First-principles data

| compound | space group | functional | result |
|---|---|---|---|
| CaPd₂Zn₃ | No. 191 | r²SCAN | ε1 at 633 nm -15; ε″(633 nm) 9.4 |
| Sc₂HfNi₄Ge₂Si₂ | No. 71 | r²SCAN | imaginary part of the interband dielectric function at 0.5 eV 34; imaginary part of the interband dielectric function at 0.75 eV 22; imaginary part of the interband dielectric function at 1 eV 28; imaginary part of the interband dielectric function at 1.25 eV 27; imaginary part of the interband dielectric function at 1.5 eV 24; imaginary part of the interband dielectric function at 2 eV 18 |